HfPt4S4Se6 (space group Cm), freestanding sheet, 1-layer; optB88-vdW; CBM effective mass 0.55 m_0
CsK2Li3Se3O12 (space group Imm2); HSE; CBM effective mass 0.59 m_0
KNaTeBr6 (space group P312); r2SCAN+rVV10; CBM effective mass 1.20 m_0
Mg2CdZn2S5 (space group I-4m2); r²SCAN; CBM effective mass 0.23 m_0
Tl2S2Te (space group Cmc21); r²SCAN; CBM effective mass 0.26 m_0
Ni2PtF8 (space group C2/m); r2SCAN+rVV10 (remark: not the ground state; doubtful); CBM effective mass 1.95 m_0
Hf2S3Se (space group Pm), freestanding sheet, 2L; HSE06+D3 (remark: doubtful); CBM effective mass 0.41 m_0
CaTlSCl (space group R3m); HSE; CBM effective mass 1.02 m_0